Simulation summary

We ran ωB97M-V/C-PCM//B3LYP-D4 on the reaction of the OH⁻ anion with Ga(OH)2(H2O)–AsH2 (model compound for GaAs) that cleaves the Ga–As linkage in water (1 further explicit water, etchant at 1 mol/L, hydrolysis) (remark: this method missed its lab check; the change with temperature is unreliable; the metal has fewer neighbors than in many solids, so may react far more easily than its film; the metal may hold too few waters; with so few waters the separated reactants lie too high, so the etchant seems too reactive; ωB97M-V's barriers on metals are below measured ones) and found that its log10 of the reaction rate per bond in 1/s from the Eyring equation at 80 °C with 1 M etchant is 0.0.

We ran LC-ωPBE-D3(BJ)/SMD//B3LYP-D4 on the reaction of the OH⁻ anion with Ge(OH)2F–SiH3 (model compound for SiGe) that cleaves the Ge–Si linkage in water (extra explicit waters: 3, etchant: 1 M, mechanism: associative) (remark: this method missed its lab check; the change with temperature is unreliable; ωB97M-V's barriers for Ge and SiGe are far above those from measured etch rates) and found that its log10 of the reaction rate per bond in 1/s from the Eyring equation at 80 °C with 1 M etchant is -5.3.

When the aqueous cleavage of the Si-C bond of SiF3-CH3 (a cluster model of a low-k organosilicate) by HF2⁻ (4 further explicit waters, etchant at 1 mol/L, associative path) is calculated with LC-ωPBE-D3(BJ)/SMD//B3LYP-D4 (remark: this method missed its lab check; the change with temperature is unreliable), the log10 of the reaction rate per bond in 1/s from the Eyring equation at 80 °C with 1 M etchant is -5.9.

We ran r2SCAN-D4/SMD//B3LYP-D4 on the aqueous cleavage of the Si-F bond of Si(OSiH3)2(OH)-F (a cluster model of fluorinated SiO2) by OH⁻ (extra explicit waters: 3, etchant: 1 M, mechanism: associative) (remark: this method missed its lab check; the change with temperature is unreliable) and found that its log10 of the reaction rate per bond in 1/s from the Eyring equation at 80 °C with 1 M etchant is 4.1.

When the H3PO4-induced splitting of the Si–N bond in a water-solvated silicon nitride cluster (Si(OH)3-NH2) (1 further explicit water, etchant at 1 mol/L, associative path) is calculated with DLPNO-CCSD(T)/CBS//B3LYP-D4 plus ωB97M-V/SMD solvation (remark: this method missed its lab check; the change with temperature is unreliable; ωB97M-V's Si-N barriers are far below those from measured etch rates), the log10 of the reaction rate per bond in 1/s from the Eyring equation at 80 °C with 1 M etchant is 9.1 and the log10 of the reaction rate per bond in 1/s from the Eyring equation at 160 °C with 1 M etchant is 10.0.

We ran PBE0-D3(BJ)/SMD//B3LYP-D4 on the aqueous-phase reaction of HF2⁻ with Si(OH)3-SiH3 (Si cluster model) that breaks the Si-Si bond (1 further explicit water, etchant at 1 mol/L, associative path) (remark: this method missed its lab check; the change with temperature is unreliable; with so few waters the separated reactants lie too high, so the etchant seems too reactive) and found that its log10 of the reaction rate per bond in 1/s from the Eyring equation at 80 °C with 1 M etchant is 3.4.

We ran LC-ωPBE-D3(BJ)/SMD//B3LYP-D4 on aqueous-phase hydrolysis of the Si–O linkage in Si(CH3)2(OH)-OSiH3, a cluster mimicking a low-dielectric-constant organosilicate, with the assistance of H3PO4 (extra explicit waters: 3, etchant: 1 M, mechanism: associative) (remark: this method missed its lab check; the change with temperature is unreliable) and found that its log10 of the reaction rate per bond in 1/s from the Eyring equation at 80 °C with 1 M etchant is -3.4 and its log10 of the reaction rate per bond in 1/s from the Eyring equation at 160 °C with 1 M etchant is -2.4.

We ran r2SCAN-D4/SMD//B3LYP-D4 on the Si(NHSiH3)(OSiH3)(OH)-OSiH3 + F⁻ reaction in water (Si–O cleavage, silicon oxynitride cluster model) (extra explicit waters: 3, etchant: 1 M, mechanism: associative) (remark: this method missed its lab check; the change with temperature is unreliable) and found that its log10 of the reaction rate per bond in 1/s from the Eyring equation at 80 °C with 1 M etchant is 2.5.

When the reaction Si(OSiH3)F2-OSiH3 + HF + HCl (aq, Si-O cleavage, SiO2 cluster model) (with 3 extra water molecules treated explicitly, 1 mol L⁻¹ preassembled etchant, via an associative pathway) is calculated with LC-ωPBE-D3(BJ)/SMD//B3LYP-D4 (remark: this method missed its lab check; the change with temperature is unreliable), the base-10 logarithm of the per-bond Eyring rate in s⁻¹ at 80 °C and a pre-associated etchant concentration of 1 mol L⁻¹ is 3.5.

We ran ωB97M-V/C-PCM//B3LYP-D4 on the rupture of the Hf–O linkage of Hf(OH)3–OSi(OH)3 (a molecular model of hafnium silicate) on reaction with HF in water (3 extra explicit H2O, [etchant] = 1 M, incoming ligand coordinates to the metal first) (remark: this method missed its lab check; the change with temperature is unreliable; the metal has fewer neighbors than in many solids, so may react far more easily than its film; the metal may hold too few waters; ωB97M-V's barriers on metals are below measured ones; forms with a further bridge, which can be much lower, were left out) and found that its log10 of the reaction rate per bond in 1/s from the Eyring equation at 80 °C with 1 M etchant is 1.7.

We ran ωB97M-V/C-PCM//B3LYP-D4 on the aqueous cleavage of the Si-Si bond of Si(OSiH3)3-SiH3 (a cluster model of silicon under its native oxide) by F⁻ (extra explicit waters: 3, etchant: 1 M, mechanism: associative) (remark: this method missed its lab check; the change with temperature is unreliable) and found that its log10 of the reaction rate per bond in 1/s from the Eyring equation at 80 °C with 1 M etchant is 1.9.

When the aqueous cleavage of the Si-Br bond of Si(SiH3)3-Br (a cluster model of silicon after a halogen's etch) by acid hydrolysis with H3O⁺ (3 further explicit waters, etchant at 1 mol/L, associative path) is calculated with ωB97M-V/C-PCM//B3LYP-D4 (remark: this method missed its lab check; the change with temperature is unreliable; rough, as its top isn't a saddle; probably too high, as the hydronium must stay beside the bond), the log10 of the reaction rate per bond in 1/s from the Eyring equation at 80 °C with 1 M etchant is -3.0 and the log10 of the reaction rate per bond in 1/s from the Eyring equation at 160 °C with 1 M etchant is -1.9.

We ran r2SCAN-D4/SMD//B3LYP-D4 on the aqueous cleavage of the Si-N bond of Si(NH2)3-N(SiH3)2 (a cluster model of silicon nitride) by water (helped by NH3) (3 further explicit waters, etchant at 1 mol/L, associative path) (remark: this method missed its lab check; the change with temperature is unreliable; ωB97M-V's Si-N barriers are far below those from measured etch rates) and found that its log10 of the reaction rate per bond in 1/s from the Eyring equation at 80 °C with 1 M etchant is 3.2.

When hydrolytic cleavage of the germanium–tin bond of the GeSn model compound GeH3-SnH3 by H2O in an aqueous medium (in neat water with 3 additional explicit waters, direct route without adduct formation) is calculated with ωB97M-V/C-PCM//B3LYP-D4 (remark: this method missed its lab check; the change with temperature is unreliable), the log10 of the Eyring rate constant per bond (s⁻¹) in pure water at 80 °C is -10.2 and the log10 of the Eyring rate constant per bond (s⁻¹) in pure water at 160 °C is -7.1.

We ran ωB97M-V/C-PCM//B3LYP-D4 on aqueous-phase hydrolysis of the Si–O linkage in Si(CH3)(OH)2-OSiH3, a cluster mimicking a low-dielectric-constant organosilicate, with the assistance of H3PO4 (extra explicit waters: 3, etchant: 1 M, mechanism: associative) (remark: this method missed its lab check; the change with temperature is unreliable) and found that its log10 of the reaction rate per bond in 1/s from the Eyring equation at 80 °C with 1 M etchant is -3.6 and its log10 of the reaction rate per bond in 1/s from the Eyring equation at 160 °C with 1 M etchant is -2.3.

When Si–Ge oxidation by HO2⁻(aq) in SiGe modeled as the Si(OH)3-GeH3 cluster (3 extra explicit H2O, [etchant] = 1 M, multistep oxidation pathway) is calculated with ωB97M-V/C-PCM//B3LYP-D4 (remark: this method missed its lab check; the change with temperature is unreliable; ωB97M-V's barriers for Ge and SiGe are far above those from measured etch rates), the log10 of the reaction rate per bond in 1/s from the Eyring equation at 80 °C with 1 M etchant is 6.8.

When the aqueous cleavage of the Si-N bond of Si(OPO(OH)2)(OH)2-NHSiH3 (a cluster model of nitride in phosphoric acid) by HF (3 further explicit waters, etchant at 1 mol/L, associative path) is calculated with ωB97M-V/C-PCM//B3LYP-D4 (remark: this method missed its lab check; the change with temperature is unreliable; ωB97M-V's Si-N barriers are far below those from measured etch rates), the log10 of the reaction rate per bond in 1/s from the Eyring equation at 80 °C with 1 M etchant is 9.2.

When H3O⁺-assisted hydrolysis of Si(OH)3–OSiH3 (a cluster mimicking SiO2) at the Si–O bond in water (no further explicit waters, etchant at 1 mol/L, associative path) is calculated with ωB97M-V/C-PCM//B3LYP-D4 (remark: this method missed its lab check; the change with temperature is unreliable; with so few waters the separated reactants lie too high, so the etchant seems too reactive), the log10 of the reaction rate per bond in 1/s from the Eyring equation at 80 °C with 1 M etchant is 4.3 and the log10 of the reaction rate per bond in 1/s from the Eyring equation at 160 °C with 1 M etchant is 4.9.

When the aqueous oxidation of the Si-Si bond of SiH-Si across the dimer of a nine-atom cage cut from Si(100) and capped with H (a cluster model of silicon) by H2O2 (3 further explicit waters, etchant at 1 mol/L, multistep oxidation) is calculated with ωB97M-V/C-PCM//B3LYP-D4 (remark: this method missed its lab check; the change with temperature is unreliable), the log10 of the reaction rate per bond in 1/s from the Eyring equation at 80 °C with 1 M etchant is -7.5.

We ran ωB97M-V/C-PCM//B3LYP-D4 on H3O⁺-assisted hydrolysis of Ge(OH)3–OGeH3 (a cluster mimicking GeO2) at the Ge–O bond in water (extra explicit waters: 3, etchant: 1 M, mechanism: associative) (remark: this method missed its lab check; the change with temperature is unreliable; probably too high, as the hydronium must stay beside the bond) and found that its log10 of the reaction rate per bond in 1/s from the Eyring equation at 80 °C with 1 M etchant is 0.5 and its log10 of the reaction rate per bond in 1/s from the Eyring equation at 160 °C with 1 M etchant is 0.6.

When aqueous-phase Si–O bond scission by HF + H3O⁺ in the SiO2 model cluster Si(OH)3-OSi(OH)3 (with 3 extra water molecules treated explicitly, 1 mol L⁻¹ preassembled etchant, via an associative pathway) is calculated with ωB97M-V/C-PCM//B3LYP-D4 (remark: this method missed its lab check; the change with temperature is unreliable), the base-10 logarithm of the per-bond Eyring rate in s⁻¹ at 80 °C and a pre-associated etchant concentration of 1 mol L⁻¹ is 2.9.

When the aqueous cleavage of the Ge-Ge bond of GeH2F-GeH3 (a cluster model of germanium) by HF (3 further explicit waters, etchant at 1 mol/L, associative path) is calculated with LC-ωPBE-D3(BJ)/SMD//B3LYP-D4 (remark: this method missed its lab check; the change with temperature is unreliable; ωB97M-V's barriers for Ge and SiGe are far above those from measured etch rates), the log10 of the reaction rate per bond in 1/s from the Eyring equation at 80 °C with 1 M etchant is -10.3.

When the aqueous cleavage of the Si-Ge bond of SiH(SiH3)2-GeH3 (a cluster model of SiGe) by F⁻ (3 further explicit waters, etchant at 1 mol/L, associative path) is calculated with LC-ωPBE-D3(BJ)/SMD//B3LYP-D4 (remark: this method missed its lab check; the change with temperature is unreliable; ωB97M-V's barriers for Ge and SiGe are far above those from measured etch rates), the log10 of the reaction rate per bond in 1/s from the Eyring equation at 80 °C with 1 M etchant is -6.3.

We ran LC-ωPBE-D3(BJ)/SMD//B3LYP-D4 on the aqueous cleavage of the Si-Si bond of SiH3-SiH3 (a cluster model of silicon) by F⁻ with NH4⁺ (3 further explicit waters, etchant at 1 mol/L, its parts already together, associative path) (remark: this method missed its lab check; the change with temperature is unreliable; rough, as its top isn't a saddle) and found that its base-10 logarithm of the per-bond Eyring rate in s⁻¹ at 80 °C and a pre-associated etchant concentration of 1 mol L⁻¹ is -5.1.

We ran ωB97M-V/C-PCM//B3LYP-D4 on HF attack on cluster-modeled low-k organosilicate (Si(OH)2F-CH3) in water with Si-C bond rupture (extra explicit waters: 3, etchant: 1 M, mechanism: associative) (remark: this method missed its lab check; the change with temperature is unreliable) and found that its log10 of the reaction rate per bond in 1/s from the Eyring equation at 80 °C with 1 M etchant is -12.1.

We ran PBE0-D3(BJ)/SMD//B3LYP-D4 on the aqueous oxidation of the Si-H bond of Si(AsH2)(SiH3)(OH)-H (a cluster model of silicon with arsenic) by HO2⁻ (3 further explicit waters, etchant at 1 mol/L, multistep oxidation) (remark: this method missed its lab check; the change with temperature is unreliable) and found that its log10 of the reaction rate per bond in 1/s from the Eyring equation at 80 °C with 1 M etchant is 3.3.

We ran r2SCAN-D4/SMD//B3LYP-D4 on the aqueous cleavage of the Si-N bond of Si(NHSiH3)3-NH2 (a cluster model of silicon nitride) by HO2⁻ (keeping its O-O bond) (extra explicit waters: 3, etchant: 1 M, mechanism: associative) (remark: this method missed its lab check; the change with temperature is unreliable; ωB97M-V's Si-N barriers are far below those from measured etch rates) and found that its log10 of the reaction rate per bond in 1/s from the Eyring equation at 80 °C with 1 M etchant is 4.5.

We ran PBE0-D3(BJ)/SMD//B3LYP-D4 on the aqueous cleavage of the Si-H bond of Si(OSiH3)3-H (a cluster model of silicon's native oxide) by water (helped by HF) (extra explicit waters: 3, etchant: 1 M, mechanism: associative) (remark: this method missed its lab check; the change with temperature is unreliable) and found that its log10 of the reaction rate per bond in 1/s from the Eyring equation at 80 °C with 1 M etchant is -5.1.

When the aqueous cleavage of the Si-O bond of SiH-O at a corner of the cage Si4O6, whose other corners bear H (a cluster model of hydrogen silsesquioxane) by F⁻ (3 further explicit waters, etchant at 1 mol/L, associative path) is calculated with r2SCAN-D4/SMD//B3LYP-D4 (remark: this method missed its lab check; the change with temperature is unreliable; rough, as its top isn't a saddle), the log10 of the reaction rate per bond in 1/s from the Eyring equation at 80 °C with 1 M etchant is 5.3.

When the aqueous oxidation of the Si-Si bond of SiH2-SiH2 in the ring SiH2(SiH2)3 (a cluster model of amorphous silicon) by peracetic acid (3 extra explicit H2O, [etchant] = 1 M, multistep oxidation pathway) is calculated with PBE0-D3(BJ)/SMD//B3LYP-D4 (remark: this method missed its lab check; the change with temperature is unreliable), the log10 of the reaction rate per bond in 1/s from the Eyring equation at 80 °C with 1 M etchant is -0.5.

We ran LC-ωPBE-D3(BJ)/SMD//B3LYP-D4 on the aqueous cleavage of the Si-O bond of Si(CH3)3-OSi(OH)3 (a cluster model of a silylated oxide or low-k film) by H3PO4 (with 3 extra water molecules treated explicitly, 1 mol L⁻¹ etchant, direct pathway involving no adduct) (remark: this method missed its lab check; the change with temperature is unreliable) and found that its log10 of the reaction rate per bond in 1/s from the Eyring equation at 80 °C with 1 M etchant is -4.5 and its log10 of the reaction rate per bond in 1/s from the Eyring equation at 160 °C with 1 M etchant is -3.2.

We ran PBE0-D3(BJ)/SMD//B3LYP-D4 on the aqueous reaction Si(OH)3-NH2 + OH⁻ (Si–N scission, SiN_x cluster model) (extra explicit waters: 3, etchant: 1 M, mechanism: associative) (remark: this method missed its lab check; the change with temperature is unreliable; ωB97M-V's Si-N barriers are far below those from measured etch rates) and found that its log10 of the reaction rate per bond in 1/s from the Eyring equation at 80 °C with 1 M etchant is 4.6.